Calculations on LuRu₂BP (Cmcm) with r2SCAN meta-GGA yield a ΘD (elastic) of 378.4 K.
Calculations on LaCu3Al2 (P6/mmm) with vdW-DF-cx yield a computed electronic band gap of 0.00 eV.
Calculations on C₂H₆Hg₂O₆S₂ (C2/c) (at 6 GPa) with HSE06+D3 yield a volume per atom of 10.5 Å³ per atom.
Calculations on an isolated sheet of HfSnSSe₃ with PET-OMat-S (machine-learned potential) yield a heat of formation of -0.85 eV atom⁻¹.